First-principles data

Cs2NiF5 in P4/mmm by r2SCAN+U -> net moment 0.0 μB per atom
Sc₂Pt₅In₄ in P4/mmm, no. 123 by DFT (r2SCAN) -> calculated band gap 0.0 eV
TlLaTe₂ in R3̄m, no. 166 by r2SCAN+rVV10 -> volume 37 Å³ per atom
LaAuO in P2₁3, no. 198 by r2SCAN+rVV10 -> calculated band gap 2.1 eV
LiAlS₂ (lithium aluminum disulfide) in R3̄m, no. 166 by r2SCANh -> energy of formation -1.4 eV per atom
CsAgH₂ in Fd3̄m, no. 227 by an optimally tuned hybrid (PBE-based) -> tuned share of exact exchange at short range 29.6 %, spread of the Wannier function that it's tuned on 3.33 Å²
Mn₂CrOsO₆ in R3, no. 146 by r2SCAN+U -> density 7.00 g/cm³, energy above competing phases 56 meV/atom
Ag₃AuO₂ in R3̄m, no. 166 by r2SCAN+rVV10 -> density 8.81 g/cm³, energy above competing phases 55 meV/atom, cohesive energy 3.30 eV/atom
MoSi2-type Hf₂Cu by DFT (PBE) -> net moment 0.0 μB per atom
Rb₃ScCl₆ in R3̄m, no. 166, without spin polarization by r2SCAN+U -> energy of formation -2.3 eV per atom
K₂Zn₃As₃ in P6̄2m, no. 189 by r2SCAN+rVV10 -> energy of formation -0.3 eV per atom
Pd₂HfIn in Fm3̄m, no. 225 by DFT (r2SCAN) -> net moment 0.0 μB per atom
Tl₃BS₃ in P2₁/m, no. 11 by DFT (PBE) -> calculated least direct gap 1.53 eV
SrAgGe in P6₃/mmc, no. 194, without spin polarization by DFT (r2SCAN) -> volume 26 Å³ per atom
PdCrF₆ in I4/m, no. 87 by r2SCAN+U -> net moment 0.5 μB per atom
BaRuSbF in P4/nmm, no. 129, without spin polarization by DFT (r2SCAN) -> energy of formation -1.9 eV per atom
ZrSnO₄ in P2/c, no. 13 by hybrid DFT (HSE06) -> calculated least direct gap 5.42 eV
KAu5S4 in I4/m by hybrid DFT (HSE06) -> net moment 0.0 μB per atom
FeC₇Br₂ in P2/m, no. 10 by r2SCAN+rVV10 -> density 2.69 g/cm³, energy above competing phases 50 meV/atom, cohesive energy 6.35 eV/atom, states at Fermi level 0.07 per eV per atom
Pb2CuF6 in Cmcm by DFT (r2SCAN) -> density 7.53 g/cm³, cohesive energy 3.93 eV/atom
ThPtP in I41md by DFT (r2SCAN) -> calculated band gap 0.0 eV
N₂S₅O₇ in P1, no. 1 by r2SCAN+D4 -> density 2.11 g/cm³, energy above competing phases 240 meV/atom
InCrO3 in R3c by DFT (PBEsol) -> volume 11 Å³ per atom
NiGa₂ in Fm3̄m, no. 225 by DFT (r2SCAN) -> shear modulus 43 GPa, Young's modulus 115 GPa